Computed values

Formula, Symmetry, Case, Theory, Remark, Isotropic ²⁷Al hyperfine coupling a [MHz], Axial ²⁷Al hyperfine coupling b (A∥ = a + 2b) [MHz]
wurtzite aluminum nitride, P63mc, "substitutional carbon on the nitrogen site paired with substitutional oxygen on the nitrogen site, charge -1, spin 1/2, about Cs symmetry, nucleus: Al with 4 N at 1.89 to 1.93 Å, 2.94 Å from the atom with the most spin", r2SCAN on HSE06 geometries, this charge is never the stable one; the isotropic part lacks core polarization, -10.5, 3.07
alpha-alumina, R-3c, "substitutional calcium on the aluminum site paired with substitutional fluorine on the oxygen site, charge +2, spin 1, about C1 symmetry, nucleus: Al with 6 O at 1.80 to 2.04 Å, 6.44 Å from the atom with the most spin", PBEsol on HSE06 geometries, the isotropic part lacks core polarization, -6.41, -0.35